Computed values

compound; symmetry; system; functional; remark; result
In-on-Hf substitutional defect near the amorphous HfO2/amorphous InGaZn4O7 heterointerface; -; interface 2, depth 1.1 Å into a-HfO2, 6 oxygen neighbors; r2SCAN; "one site in one model; a metastable level in HSE06; not converged with the cell's size; the same calculation in HSE06 missed its lab check"; transition level above valence band of amorphous InGaZn4O7 (0/-1) 0.47 eV
β-Si3N4(0001) (Cl: 6.0 nm⁻², NH: 6.0 nm⁻²); -; etch step (*N)2(*NH)SiCl + HF(g) + NH3(g) → (*N)2SiClF + *NH2 + NH3(g) (HF breaking the Si-N back bond (to *NH), with NH3 as the proton's relay), 1.50 nm² supercell; RPBE//r²SCAN+rVV10; "not checked against measurements; other bonds change too; the path runs on past a lower adduct"; "reaction energy (from the separated reactants to the separated products) 1.77 eV; reaction energy (from the separated reactants to the adsorbed products, before desorption) 1.90 eV; desorption energy of the gaseous product -0.13 eV"
Ru(Me-amd)2(CO)2 adsorbed on Ru/Si-terminated CsCl-type RuSi(110); -; Me-amd: N,N'-dimethylacetamidinate; rev-vdW-DF2; -; "longest Ru-C bond length within the adsorbate 2.13 Å; longest C-O bond length within the adsorbate 1.19 Å"
protolytic elimination of HCl from Nb(CH3)3Cl2 + N2H4 to form Nb(NH2NH)(CH3)3Cl in the gas phase; -; -; transition-state theory with Eckart tunneling on r²SCAN-D4//ωB97X-D3(BJ); "the same calculation in ωB97M-V missed its lab check on rates; a lower saddle may exist; a far lower saddle may exist; another path may be far faster"; "log10 of the rate constant in cm³ molecule⁻¹ s⁻¹ (100 °C, high-pressure limit) -17.9; log10 of the rate constant in cm³ molecule⁻¹ s⁻¹ (200 °C, high-pressure limit) -17.2; log10 of the rate constant in cm³ molecule⁻¹ s⁻¹ (300 °C, high-pressure limit) -16.7; log10 of the rate constant in cm³ molecule⁻¹ s⁻¹ (400 °C, high-pressure limit) -16.3"
GaN(0001), with H on three in four of the top Ga atoms; -; recoil ejection of H from the surface, outermost H coordinated to 1 Ga of the surface, kicked straight out along the normal, lateral cell area 1.05 nm², 0 K; r²SCAN molecular dynamics; not checked against measurements; "threshold recoil energy 3.55 eV; ratio of the threshold recoil energy to the frozen-atom removal energy 1.01"
aluminum nitride; -; Mg-C pair (Mg_Al–C_N), charge 0, spin 1, about Cs symmetry, nucleus: N with 4 Al at 1.89 to 1.90 Å, 2.94 Å from the atom with the most spin; HSE06; the ground state is unsure; net p spin on the atom (in its PAW sphere) 0.029 electrons
gallium phosphide; -; H-Si pair (H_i–Si_Ga), charge 0, C3v symmetry, local vibrational mode: the 3rd highest of 4, 2-fold degenerate; r2SCAN; -; "harmonic wavenumber 478 cm-1; harmonic wavenumber (64-site cell, one k-point) 471 cm-1; harmonic wavenumber (³⁰Si in place of ²⁸Si at the defect's Si) 469 cm-1"
Fe_5/NiAl(110) (clean surface); -; minimum-energy configuration found, non-reacted with the surface; RPBE; the same calculation in r2SCAN+rVV10 missed its lab check; "binding energy per atom against isolated adatoms (positive if bound) 0.45 eV; energy to detach one atom as an isolated adatom 0.70 eV; energy per atom relative to the bulk metal 0.93 eV; binding energy per atom against free atoms (positive if bound) 3.34 eV; energy to split into adsorbed clusters of 3 and 2 atoms 1.13 eV"
Ti; P63/mmc; Ir on Ti's site at the I2 stacking fault on (0001); PBEsol on r²SCAN geometries; not checked against measurements; "segregation energy (on the site nearest the fault plane, negative if bound) -0.119 eV; segregation energy (on the lowest site near the fault, negative if bound) -0.221 eV"
the product complex of the gas-phase silylation InCl3 + Si2Cl6 → In(SiCl3)Cl2 + SiCl4; -; singlet; PBE0-D3(BJ)//ωB97X-D3(BJ); not checked against measurements; enthalpy at 298 K relative to the separated reactants -48.7 kJ/mol
amorphous In-Ga oxide (In:Ga = 1:5); -; "interstitial H (charge 0; as H on metal; nearest metals Ga at 2.1 Å, Ga at 2.2 Å, Ga at 2.9 Å, Ga at 2.9 Å and In at 3.1 Å)"; HSE06; "not checked against measurements; a learned potential made the glass; the structure isn't a minimum in HSE06"; energy relative to the mean of the two neighbouring charge states (positive if this form is never stable, counting only the hydride at -1) 2.09 eV
amorphous In-Ga oxide (In:Ga = 3:1); -; "O atom (neighbours Ga at 1.96 Å (which has 4 O), Ga at 1.97 Å (4 O), In at 2.17 Å (4 O); 2.24 Å from the defect) at an O vacancy (charge +2; the missing O was bonded to 3 In and 1 Ga; nearest metals Ga at 2.0 Å, In at 2.3 Å, In at 2.7 Å, In at 2.8 Å and In at 3.1 Å), 1 eV broadening, energy scale calibrated to ZnO's measured peak"; r²SCAN with half a core hole; "not checked against measurements; a learned potential made the glass"; "peak cross-section of the O K-edge absorption (1st of 2 peaks) 1.27 Mb; peak cross-section of the O K-edge absorption (2nd of 2 peaks) 0.57 Mb"
hexagonal tungsten carbide; P-6m2; WC structure, sheared on (0001) along [1-100] with a constant superimposed hydrostatic tensile stress of 2 GPa, otherwise relaxed, stress and strain measured from the prestressed state; r2SCAN; -; "strain normal to the plane (at 1.4% shear strain) 0.0 %; strain normal to the plane (at 3.5% shear strain) 0.0 %; strain normal to the plane (at 7% shear strain) 0.2 %; strain normal to the plane (at 10.5% shear strain) 0.4 %; strain normal to the plane (at 12.2% shear strain) 0.5 %; strain normal to the plane (at 14% shear strain) 0.7 %"
O vacancy near the interface of HfO2/SiO2 on Si(001) (model 2); -; 2.8 Å deep in a-SiO2 beyond interface no. 3 (second interface of SiO2 with HfO2), site bound to 2 Si; HSE06; "one site in one model; one charge is only metastable; not converged with the cell's size; this method missed its lab check; includes rebonding"; mass-weighted displacement ΔQ between the charge states (+2/0) 23.0 amu^½ Å
bulk AgCl; Fm-3m; etch reaction AgCl(s) + pyridine(g) → AgCl(py)(g) (py = pyridine); HSE06-D3(BJ)//r²SCAN+rVV10; only r2SCAN+rVV10 has a lab check's verdict; overall reaction energy per atom removed 1.03 eV
a-In-Zn-O (cation ratio In:Zn = 5:1); -; "In atom (bonded to 6 O; 3.78 Å from the defect) at an O vacancy (charge +2; the missing O was bonded to 3 In; nearest metals In at 2.1 Å, In at 2.1 Å, In at 2.7 Å, Zn at 3.0 Å and In at 3.8 Å)"; LAK on r²SCAN geometries; "such values missed their lab check, which had only other elements; a learned potential made the glass"; quadrupole coupling C_Q of ¹¹⁵In 147 MHz
(2×1) phase of Cl-covered Ge(001); -; neutral Te atom on Ge's site, surface cell area 1.28 nm²; HSE06-D3(BJ)//r²SCAN+rVV10; "r2SCAN+rVV10 missed its lab check; includes a rearrangement of the surface; its electronic state is in doubt"; segregation energy from the ninth atomic layer to the third atomic layer (under a dimer row) (negative if favourable) -1.19 eV
MoP; P-6m2; dissolved Au, rich limits set by the pure elements or spontaneous vacancies, ignoring other compounds; PBEsol on r²SCAN geometries; the same calculation in r2SCAN missed its lab check; "equilibrium activation energy of diffusion by P vacancies, from its most stable site (Mo-rich) 3.37 eV; equilibrium activation energy of diffusion by P vacancies, from its most stable site (P-rich) 6.40 eV"
polar o-phase (Pca21) ZrO2 containing uncompensated O vacancies at a site concentration of 1.56%; -; (111) film, biaxial strain of -2%, Zr32O63 cell, uniform switching in which the structure passes through the tetragonal phase; HSE06 on r²SCAN+rVV10 geometries; not checked against measurements; switching barrier 26.9 meV per formula unit
uncoated MgO(100) substrate; -; ordered monolayer of the sulfonic acid C6H6O3S (R-SO3H → RSO3* + H*, R = phenyl, H* on a surface anion), 3.25 molecules/nm², 2 per cell; BEEF-vdW on rev-vdW-DF2 geometries; not checked against measurements; reaction energy per molecule (from the uncoated surface and the gas, negative if favourable) -2.06 eV
amorphous phase of Al2SiO5; -; one Kr atom; transition-state theory on r²SCAN on r²SCAN+rVV10 geometries; "not checked against measurements; a learned potential made the glass; uncertain by an order of magnitude or more; a real film may be far more permeable; in some cells one of the path's saddles is unconfirmed, so the barrier may be too low"; "log10 of the permeability in mol/(m s Pa) (dilute gas, 25 °C, median over 5 cells) -81.1; log10 of the permeability in mol/(m s Pa) (dilute gas, 200 °C, median over 5 cells) -56.5; log10 of the permeability in mol/(m s Pa) (dilute gas, 400 °C, median over 5 cells) -44.1; log10 of the permeability in mol/(m s Pa) (dilute gas, 900 °C, median over 5 cells) -31.5"
polar orthorhombic HfO2 (No. 29) with 3.12% of the anions replaced by N and 1.56% of the O sites vacant to balance charge; -; film orientation: (001), biaxial strain: 0%, cell: Hf32O61N2; PBEsol; not checked against measurements; "mean static permittivity (at fixed strain) 22.1; static permittivity normal to the film (at fixed strain) 22.5; mean optical permittivity 5.22; static permittivity along the long axis a (at fixed strain) 20.0; static permittivity along b (at fixed strain) 23.7; static permittivity along the polar axis c (at fixed strain) 22.5"
gas-phase protolysis Ru(acac)2(CO)2 + CH3CH(CH3)OH → Ru(CH3CH(CH3)O)(acac)(CO)2 + Hacac; -; Hacac: acetylacetone (enol), acac: acetylacetonate; collision-limit rate theory on PW6B95-D3(BJ)//ωB97X-D3(BJ); "the same calculation in ωB97M-V missed its lab check on rates; no saddle was found, and the real rate may be far lower"; "log10 of an upper bound on the rate constant in cm³ molecule⁻¹ s⁻¹ (100 °C, high-pressure limit) -27.2; log10 of an upper bound on the rate constant in cm³ molecule⁻¹ s⁻¹ (200 °C, high-pressure limit) -23.2; log10 of an upper bound on the rate constant in cm³ molecule⁻¹ s⁻¹ (300 °C, high-pressure limit) -20.7; log10 of an upper bound on the rate constant in cm³ molecule⁻¹ s⁻¹ (400 °C, high-pressure limit) -18.8"
cubic hafnium nitride; Fm-3m; migration of the C interstitial, in its stable configuration C displaces N and occupies its site, at the highest-energy transition state for 3D diffusion, C coordinated by 4 N and 4 Hf; r2SCAN; -; "shortest C-N distance 1.84 Å; shortest C-Hf distance 2.00 Å; distance of C from the nearest ideal N site 1.61 Å; length of C's hop 0.62 Å"